formula, symmetry, system, theory, remark, result
breakup of surface-bound CCCCC into adsorbed CCCC and a C adatom on the ruthenium/silicon-terminated (110) face of RuSi with the CsCl crystal structure, -, -, harmonic transition-state theory on optB88-vdW//rev-vdW-DF2, the same calculation in rev-vdW-DF2 missed its lab check on barriers, log10 of the forward rate constant in s⁻¹ (200 °C) -6.3; log10 of the forward rate constant in s⁻¹ (300 °C) -3.1; log10 of the forward rate constant in s⁻¹ (400 °C) -0.8
"In-Ga-Zn oxide (amorphous, 2:1:1 metal atomic ratio)", -, "Zn atom (bonded to 4 O; 2.62 Å from the defect) at interstitial H (charge -1; as a hydroxyl; nearest metals In at 2.4 Å, In at 2.6 Å, Zn at 2.6 Å, In at 2.6 Å and In at 3.3 Å)", HSE06 on r2SCAN geometries, "such values missed their lab check; a learned potential made the glass; it may ionize in a larger cell; metals trap two of the electrons, and in HSE06 such forms are almost never as stable as charge +1; the sign means little, as η is near 1", quadrupole coupling C_Q of ⁶⁷Zn -17.3 MHz
Si, -, "Al_{Si}–Fe_{i} complex, charge 0, spin 3/2, about Cs symmetry, nucleus: Al with 4 Si at 2.38 to 2.49 Å and 1 Fe at 2.46 Å, part of the defect, 2.46 Å from the atom with the most spin", r2SCAN on HSE06 geometries, the isotropic part lacks core polarization, isotropic ²⁷Al hyperfine coupling a -0.28 MHz; axial ²⁷Al hyperfine coupling b (A∥ = a + 2b) -1.36 MHz
gaseous SbH2(SiMe3)⁺, -, "doublet, cation of: dihydrido(trimethylsilyl)antimony", ωB97X-D3(BJ), -, zero-point energy 3.409 eV
unsupported 4-cation-layer Hf0.5Zr0.5O2 (001) slab cleaved from the monoclinic P21/c phase, -, "hafnium and zirconium occupying alternate planes, 2 H2O added to each face of the 27 Å² cell", r2SCAN+rVV10, not checked against measurements; sensitive to the arrangement of H; the k-mesh can miss a band edge, ionisation energy (face with the higher vacuum level) 6.55 eV; ionisation energy (face with the lower vacuum level) 6.37 eV; electron affinity (face with the higher vacuum level) 2.09 eV; electron affinity (face with the lower vacuum level) 1.91 eV; theoretical band gap (counting any surface states) 4.46 eV
amorphous SiO2 with a surface OH density of 4.1 nm⁻², -, "band of the O-H stretch of OH bonded to Si (2 modes per cell) at the reacting site before the step O-H* + SiH2I2 → O-SiH2I* + HI, A_cell = 1.5 nm²", DFT (PBEsol), "one small patch, and a learned potential made the glass", mean length of the stretching bonds 0.970 Å
beta-Ga2O3, C2/m, "Cl_{O}, charge state +1, at the O site coordinated by 3 Ga at 1.84–1.94 Å", DFT (r2SCAN), such values missed their lab check, "initial-state O 1s binding-energy shift from the perfect crystal (one atom 3.1 Å from the defect's centre, the higher in value of 2 sorts there) 0.50 eV"
a-HfO2 (6.7 OH/nm²), -, "C atom (bonded to 2 H, O and C; one of 4 alike) of intact adsorbed Si(OEt)4, surface concentration Γ = 0.84 nm⁻²", r2SCAN ΔSCF on r2SCAN+rVV10 geometries, "not checked against measurements; one small patch, and a learned potential made the glass; a bond of the surface opens", "core-level C 1s binding-energy shift (relative to C bonded to 2 H, O and C in gaseous Si(OEt)4) -0.87 eV; initial-state part of the C 1s shift (relative to C bonded to 2 H, O and C in gaseous Si(OEt)4) 0.29 eV; final-state (screening) part of the C 1s shift (relative to C bonded to 2 H, O and C in gaseous Si(OEt)4) -1.16 eV"
c-In2O3, -, "Ag_{In}, 1×10²⁰ cm⁻³ of neutral defects at In(C2) sites, BTE-RTA at 300 K", r2SCAN + T-matrix and Boltzmann transport, this method missed its lab check; the change in the bonds probably reaches beyond the atoms calculated, phonon frequency (below which 50% of the heat is carried) 1.5 THz; phonon mean free path (below which 50% of the heat is carried) 120 nm
a-Al2O3 (7.2 OH/nm²), -, "reaction O-H* + MoO2Cl2 → O-MoO2Cl* + HCl at a full inhibitor layer of ethanol (bound by EtOH + OH* → C2H5O* + H2O; 5.4 per nm²), less one molecule per cell,, lateral cell area 1.11 nm², under 10 Pa of gas", transition-state theory on optB88-vdW//r2SCAN+rVV10, not checked against measurements; one patch of a glass that a learned potential made; the slab has a lower form; with estimated vibrations, log10 of the rate constant of the reaction from the adsorbed state in s⁻¹ (400 °C) 8.3
"loss of one H atom from adsorbed SiH2F to the Rh(211) surface, leaving SiHF* and H*", -, -, optB88-vdW//rev-vdW-DF2, the same calculation in rev-vdW-DF2 missed its lab check; a bond is so stretched that an adsorbate may be little more than its pieces, activation barrier from the adsorbed reactant 0.00 eV
the gas-phase dissociative electron attachment e⁻ + W(C6H6)2 → W(C6H6)⁻ + C6H6, -, -, B2GP-PLYP-D3(BJ)//ωB97X-D3(BJ), not checked against measurements; a ground state's spin is unsure, thermochemical threshold energy at 0 K 3.47 eV
CH3I adsorbed on Si-terminated tetragonal MoSi2(112), -, -, rev-vdW-DF2, this method missed its lab check, "adsorption energy (negative if bound) -0.53 eV; formation energy (against CH4(g), HI(g) and H2(g)) 0.13 eV"
"cyclo[CH2CH2CH2CH2CH2CH2CHCH]/IrSi(011), Si-terminated (axes b < a < c)", -, -, r2SCAN+rVV10//rev-vdW-DF2, the same calculation in rev-vdW-DF2 missed its lab check, adsorption energy (negative if bound) -1.71 eV; formation energy (against CH4(g) and H2(g)) 6.02 eV
Ti2N, P42/mnm, "Au impurity, chemical-potential range limited by precipitation of the pure elements or by vacancies forming spontaneously, without other compounds as competing phases", RPBE on r2SCAN geometries, not checked against measurements, "equilibrium activation energy of diffusion as an interstitial, from its most stable site (Ti-rich) 1.51 eV; equilibrium activation energy of diffusion as an interstitial, from its most stable site (N-rich) 3.27 eV"
NbP, I41md, "freestanding 1.17 nm thick membrane with (100) surface orientation, made, thickness 7 ML, temperature 300 K, current direction [010]", PBEsol + non-self-consistent spin-orbit coupling on rescaled r2SCAN geometries, not checked against measurements; functionals differ widely on its moments; very sensitive to the Fermi level, ballistic conductance per width (Fermi level shifted by -0.2 eV) 5.75 G₀/nm; ballistic conductance per width (Fermi level shifted by -0.1 eV) 5.04 G₀/nm; ballistic conductance per width (Fermi level shifted by +0.1 eV) 4.62 G₀/nm; ballistic conductance per width (Fermi level shifted by +0.2 eV) 4.12 G₀/nm